Task: estimate the r2SCAN result for Ga2Al2PAs3 in Cm (-1% uniaxial strain along [100]).
Answer: CBM effective mass 0.12 m_0

Q: What does PBE give for NiRuSi₂ in P2₁, no. 4 (-0.8% equibiaxial strain in (100))?
A: The energy relative to the unstrained structure is 1.700 meV/atom and the mean in-plane stress σ∥ (positive = tensile) is -2.785 GPa.

Q: What does r2SCAN give for GaY2BN4 in Pm?
A: The CBM effective mass is 0.90 m_0.

Task: estimate the PET-OMAD-S (machine-learned potential) result for ordered Ge₀.₂Sn₀.₈C in R3m, no. 160.
Answer: volume 15.5 Å³ per atom

Task: estimate the MACE-MPA-0 (machine-learned potential) result for Ti₄CN₃ in C2/m, no. 12 (+1% equibiaxial strain in (010)).
Answer: energy relative to the unstrained structure 3.355 meV/atom and mean in-plane stress σ∥ (positive = tensile) 5.476 GPa

Q: What does GFN1-xTB (tight binding) give for Ga₄InAlP₄As₂ in Cm, no. 8 (+2% equibiaxial strain in (100))?
A: The volume is 23.6 Å³ per atom.

Task: estimate the HSE06 result for ordered Sn₀.₂Ge₀.₁Si₀.₇ in Imm2, no. 44 (strained +4.5% in shear between [001] and [100]).
Answer: computed Eg (direct) 0.496 eV

Task: estimate the WC result for Ti₂MoHfO₈ in C2/m, no. 12.
Answer: computed Eg 0.00 eV